formula & space group & case & functional & result \\
\hline
Ho2In & P63/mmc & (10-10) surface, ending in half a plane of Ho over HoIn & r2SCAN meta-GGA & shift of the outer Ho atoms toward the vacuum, relative to the slab midplane -0.40 angstrom \\
wurtzite AlN & P63mc & interstitial Al, in the growth that favours it most & r2SCAN with HSE06 band edges & formation energy E$_{f}$ of the defect with charge +3 for a Fermi level at the top of the valence band -2.42 eV; formation energy E$_{f}$ of the defect with charge +2 for a Fermi level at the top of the valence band 1.32 eV; formation energy E$_{f}$ of the defect with charge +1 for a Fermi level at the top of the valence band 5.06 eV; formation energy E$_{f}$ of the defect with charge 0 for a Fermi level at the top of the valence band 10.12 eV; formation energy E$_{f}$ of the defect with charge -2 for a Fermi level at the top of the valence band 21.14 eV; formation energy E$_{f}$ of the defect with charge -3 for a Fermi level at the top of the valence band 27.31 eV \\